DFT results

- anatase (titanium dioxide), titanium-site iron (Fe_Ti), net spin 4 μB at charge +2 and 3 μB at charge +1: r²SCAN + one-dimensional multiphonon theory with HSE06 coupling (remark: the same atoms are lower as another defect; the spin is unsure; the host also self-traps holes; from an extrapolated curve; such values missed their lab check badly, and real capture can be far faster) direct multiphonon capture cross-section at 300 K (hole capture at charge +1) 3.2e-17 cm²
- aluminum nitride, nitrogen-site oxygen (O_N), net spin 1 μB at charge 0 and 0 μB at charge -1: r²SCAN + one-dimensional multiphonon theory with HSE06 coupling (remark: one charge is never the lowest (negative U); one vibration describes it poorly; such values missed their lab check badly, and real capture can be far faster) direct multiphonon capture cross-section at 300 K (electron capture at charge 0) 3.4e-18 cm²